First-principles data

| compound | symmetry | system | functional | remark | result |
|---|---|---|---|---|---|
| Cu2Ag7 | P-1, triclinic | (100) slab, 9.3 Å thick | PBEsol | - | E_vac − E_F 4.33 eV |
| Co2Pd2Ni3 | R3m | - | MACE-MPA-0 (machine-learned potential) | - | modulus of rigidity (Hill average) 79.19 GPa; Young's modulus E in the Hill approximation 208.7 GPa; c11 323.6 GPa; c12 145.3 GPa; c13 111.3 GPa; c33 337.0 GPa |
| Al7BSb8 | Imm2, orthorhombic | - | PBEsol | - | cell volume per atom 29.2 A^3/atom |
| Al6NiRh3Co2 | Immm, orthorhombic | - | HISS | doubtful: the cells may be in different spin or electronic states, so their differences needn't come from the stated change | energy relative to the composition-weighted average of Rh5NiAl6 and Co5NiAl6 in their Immm forms 81.08 meV per atom |
| Hf3GeCN | P-3m1, trigonal | - | PET-OMAD-S (machine-learned potential) | - | c44 120.4 GPa; Poisson's ratio (Voigt–Reuss–Hill average) 0.263 |
| PdPt6Ca3B2 | C2/m, monoclinic | gold-on-platinum substitution, sublattice concentration 1/18 | r²SCAN | - | substitutional energy 0.96 eV |
| Pb2SrO2BrCl | P-1, triclinic | - | rev-vdW-DF2 | - | effective mass of electrons 0.54 mₑ |
| ZnRuBaP | P4/nmm, tetragonal | - | PET-OMAD-S (machine-learned potential) | - | minimum optical phonon frequency ω_min at the Γ point (imaginary modes negative) 37.75 cm-1 |
| chalcopyrite CdSiP2 | - | vanadium-on-cadmium substitution, sublattice concentration 1/10 | HSE06 | - | calculated E_gap (HOMO-LUMO) 1.325 eV; total spin magnetic moment of the cell 3 μ_B; highest spin magnetic moment among all atomic sites 2.481 μ_B |
| Rb2TeBr3ClI2 | Cm | - | r²SCAN | - | formation energy per atom -1.25 eV atom⁻¹ |
| ZrNiP2 | P4/nmm, tetragonal | (100) slab, 3.6 Å thick | AM05 | - | E_vac − E_F 4.20 eV |
| La2Pd2Ge | - | (100) film, about 11 Å thick (on the ordered crystal's own axes), with Y for the outermost La | r²SCAN | - | E_vac − E_F 3.23 eV |
| Zn2Ni5As | I4/mmm, tetragonal | (100) slab, 7.2 Å thick | HSE06 | - | E_vac − E_F 4.61 eV |
| Pt4Si | P4/nmm, tetragonal | - | SevenNet-0 (machine-learned potential) | without LO-TO splitting | highest Γ-point phonon frequency 370 cm-1 |
| Ga5P2Sb3 | Imm2 | - | HSE06 | - | cell volume per atom 25.2 A^3/atom |
| HgZnSeTe | C2, monoclinic | - | PET-OMAD-S (machine-learned potential) | - | cell volume per atom 28.1 A^3/atom |